{"formula": "scission of surface-bound CCO into surface-bound CO and a carbon adatom on Ir(211)", "xc": "rev-vdW-DF2", "remark": "this method missed its lab check", "activation energy (E_a) relative to the adsorbed reactant state [eV]": 0.35}
{"formula": "surface reaction CH₃CH₂CH₂C_ads → CH₃CH₂CHC_ads + H_ads on single-crystal Ru(0001)", "xc": "optB88-vdW//rev-vdW-DF2", "remark": "the same calculation in rev-vdW-DF2 missed its lab check", "activation energy (E_a) relative to the adsorbed reactant state [eV]": 0.42}
{"formula": "the reaction MoCp(CO)2(NO)* → Mo(CO)2(NO)* + (Cp)* on Mo(110) precovered with 1.7 (Cp) per nm²", "case": "1.75 nm² cell", "xc": "optB88-vdW//rev-vdW-DF2", "remark": "the same calculation in rev-vdW-DF2 missed its lab check on clean surfaces' barriers; an adsorbed state may be short-lived; it may split as it lands; the barrier may be too high, as the path starts above the reactants' lowest state", "activation energy (E_a) relative to the adsorbed reactant state [eV]": 2.93}
{"formula": "cyclo[CCCH₂CH₂CCCH₂CH]* → cyclo[CCCH₂CHCCCHCH₂]* + H* on Rh(211)", "xc": "optB88-vdW//rev-vdW-DF2", "remark": "the same calculation in rev-vdW-DF2 missed its lab check", "activation energy (E_a) relative to the adsorbed reactant state [eV]": 0.76}
{"formula": "reaction CH* → C* + H* on Ni/Si-terminated NiSi(010) (axes b < a < c)", "xc": "rev-vdW-DF2", "remark": "this method missed its lab check", "activation energy (E_a) relative to the adsorbed reactant state [eV]": 0.96}
{"formula": "reaction CCHCHCHC* → CHCHCHC* + C* on Si-terminated hexagonal MoSi2(10-11)", "xc": "r²SCAN+rVV10//rev-vdW-DF2", "remark": "the same calculation in rev-vdW-DF2 missed its lab check; the saddle has no imaginary mode on a rigid slab; the surface itself rearranges; the barrier may be too low, as DFT didn't follow the whole path", "activation energy (E_a) relative to the adsorbed reactant state [eV]": 1.72}
{"formula": "dissociation of adsorbed SiFCH₃ into SiCH₃* and F* on Si-terminated Mo₃Si(110)", "xc": "RPBE//rev-vdW-DF2", "activation energy (E_a) relative to the adsorbed reactant state [eV]": 0.49}
{"formula": "surface reaction CH₃N(C)CH₂CN(CH₂)CH₃_ads → CH₃N(C)CH₂CN(CH)CH₃_ads + H_ads on single-crystal Ni(111)", "xc": "r²SCAN+rVV10//rev-vdW-DF2", "remark": "the same calculation in rev-vdW-DF2 missed its lab check", "activation energy (E_a) relative to the adsorbed reactant state [eV]": 0.54}
{"formula": "dissociation of adsorbed CH₂OH into CHOH* and H* on Si-terminated TaSi₂(101̄2)", "xc": "rev-vdW-DF2", "remark": "this method missed its lab check", "activation energy (E_a) relative to the adsorbed reactant state [eV]": 1.14}
{"formula": "the reaction Al(CH3)(Cp)* → Al(CH3)* + (Cp)* on Al-terminated Al3Ta(110)", "xc": "r²SCAN+rVV10//rev-vdW-DF2", "remark": "the same calculation in rev-vdW-DF2 missed its lab check; the saddle has no imaginary mode on a rigid slab", "activation energy (E_a) relative to the adsorbed reactant state [eV]": 0.33}
{"formula": "*CH₃CH(C)CH₃ → *CH₃C(C)CH₃ + *H on the Al/Ni-terminated NiAl(110) facet", "xc": "optB88-vdW//rev-vdW-DF2", "remark": "the same calculation in rev-vdW-DF2 missed its lab check", "activation energy (E_a) relative to the adsorbed reactant state [eV]": 0.85}
{"formula": "the reaction Rh(acac)(CO)2* → Rh(CO)2* + acac* on Al/Rh-terminated RhAl(110)", "case": "acac: acetylacetonate", "xc": "r²SCAN+rVV10//rev-vdW-DF2", "remark": "the same calculation in rev-vdW-DF2 missed its lab check; the barrier may be too low, as DFT didn't follow the whole path", "activation energy (E_a) relative to the adsorbed reactant state [eV]": 0.47, "TS energy vs. gas-phase reactant [eV]": -2.74}
{"formula": "the reaction CH3CC* → CH2CC* + H* on Co(0001)", "xc": "RPBE//rev-vdW-DF2", "activation energy (E_a) relative to the adsorbed reactant state [eV]": 0.93}
{"formula": "the reaction Si3H8* → SiH3SiH2SiH2* + H* on Si-terminated CoSi2(111) precovered with 16.1 Si per nm²", "case": "1.12 nm² cell", "xc": "rev-vdW-DF2", "remark": "this method missed its lab check on clean surfaces' barriers", "activation energy (E_a) relative to the adsorbed reactant state [eV]": 0.57, "E_a,rev (from separately adsorbed products) [eV]": 1.49, "TS energy vs. gas-phase reactant [eV]": 0.08}
{"formula": "the reaction Ti(NH3)F2* → TiF2* + NH3* on N/Ti-terminated TiN(100)", "xc": "RPBE//rev-vdW-DF2", "activation energy (E_a) relative to the adsorbed reactant state [eV]": 0.69}
{"formula": "the reaction H2O* → OH* + H* on Mo/N-terminated β-Mo2N(001)", "xc": "RPBE//rev-vdW-DF2", "activation energy (E_a) relative to the adsorbed reactant state [eV]": 0.66, "TS energy vs. gas-phase reactant [eV]": 0.31}
{"formula": "reaction Hf(N(CH3)2)2(NH2)* → Hf(N(CH3)2)2(NH)* + H* on Hf/N-terminated HfN(100)", "xc": "r²SCAN+rVV10//rev-vdW-DF2", "remark": "the same calculation in rev-vdW-DF2 missed its lab check; the program warned about an electronic state; the barrier may be too low, as DFT didn't follow the whole path", "activation energy (E_a) relative to the adsorbed reactant state [eV]": 0.84}
{"formula": "reaction Si2* → 2 Si* on Si-terminated C54-TiSi2(111)", "xc": "optB88-vdW//rev-vdW-DF2", "remark": "the same calculation in rev-vdW-DF2 missed its lab check; the saddle has no imaginary mode on a rigid slab; the surface itself rearranges", "activation energy (E_a) relative to the adsorbed reactant state [eV]": 0.59}
{"formula": "SiClOC(CH₃)(CHC(CH₃)(O))(a) → acac(a) + SiCl(a) on CoSi (100) with Co/Si termination", "case": "acac: acetylacetonate", "xc": "r²SCAN+rVV10//rev-vdW-DF2", "remark": "the same calculation in rev-vdW-DF2 missed its lab check; the saddle has no imaginary mode on a rigid slab; the slab's lower magnetic state isn't used", "activation energy (E_a) relative to the adsorbed reactant state [eV]": 0.58}
{"formula": "the reaction CH2N(CH2)CHCH* → CH2NCH2* + C2H2* on Ni-terminated δ-Ni2Si(100) (axes b < a < c)", "xc": "rev-vdW-DF2", "remark": "this method missed its lab check", "activation energy (E_a) relative to the adsorbed reactant state [eV]": 1.02}
{"formula": "reaction iPr-dad* → 2 CH3CH(CH3)NCH* on Al/Co-terminated CoAl(110)", "case": "iPr-dad: 1,4-diisopropyl-1,4-diazabutadiene", "xc": "RPBE//rev-vdW-DF2", "activation energy (E_a) relative to the adsorbed reactant state [eV]": 0.34, "TS energy vs. gas-phase reactant [eV]": -0.57}
{"formula": "surface reaction CH₂NH_ads → CH₂N_ads + H_ads on single-crystal W(110)", "xc": "optB88-vdW//rev-vdW-DF2", "remark": "the same calculation in rev-vdW-DF2 missed its lab check", "activation energy (E_a) relative to the adsorbed reactant state [eV]": 0.99, "TS energy vs. gas-phase reactant [eV]": -1.70}